Simulation summary

* As2CuIn3Se2 (P-4m2), uniaxial [110] strain of +3%: PBE+D3(BJ) strain energy E_s 2.851 meV/atom, tension-positive uniaxial stress 1.230 GPa
* MoN2W (Pmc21), under biaxial strain of -3% in the (100) plane: SevenNet-l3i5 (machine-learned potential) strain energy E_s 32.80 meV/atom, ⟨σ_∥⟩ (tension positive) -16.28 GPa
* In7P6As (Imm2), -1.5% uniaxial strain along [001], other dimensions held: PET-OMat-S (machine-learned potential) strain energy E_s 1.545 meV/atom, tension-positive uniaxial stress -1.245 GPa
* AsIMg2 (R3m), under biaxial strain of -1.5% in the (0001) plane: DFT-PBEsol strain energy E_s 3.784 meV/atom, ⟨σ_∥⟩ (tension positive) -1.312 GPa
* GaAlAsP (Pm), -4.5% uniaxial strain along [010]: GFN1-xTB (tight binding) strain energy E_s 14.67 meV/atom, tension-positive uniaxial stress -4.888 GPa
* WO3 (Pm-3m), +2.4% biaxial strain in the (001) plane: PET-OMat-S (machine-learned potential) strain energy E_s 29.98 meV/atom, ⟨σ_∥⟩ (tension positive) 12.97 GPa
* Ba2O6PbZr (Fm-3m), under biaxial strain of -0.75% in the (111) plane: PET-OMat-S (machine-learned potential) strain energy E_s 1.310 meV/atom, ⟨σ_∥⟩ (tension positive) -1.789 GPa
* CdPbSeTe (R3m), under biaxial strain of +1.2% in the (10-10) plane: DFT-PBE strain energy E_s 1.634 meV/atom, ⟨σ_∥⟩ (tension positive) 0.814 GPa
* CoPt3Ni2Cu6 (Pmm2), -2.4% biaxial strain in the (100) plane: PET-OMat-S (machine-learned potential) strain energy E_s 12.62 meV/atom, ⟨σ_∥⟩ (tension positive) -6.390 GPa
* KLaO6Ti2 (Amm2), uniaxial [100] strain of +3%: DFT-PBEsol strain energy E_s 8.064 meV/atom, tension-positive uniaxial stress 7.165 GPa
* GaInO3 (R3c), under biaxial strain of -1.5% in the (0001) plane: DFT-PBEsol strain energy E_s 6.472 meV/atom, ⟨σ_∥⟩ (tension positive) -6.077 GPa
* HgS2Zn (P3m1), -3% equibiaxial strain in (0001), other strain components zero: Stillinger-Weber (force field) strain energy E_s 24.14 meV/atom, ⟨σ_∥⟩ (tension positive) -5.738 GPa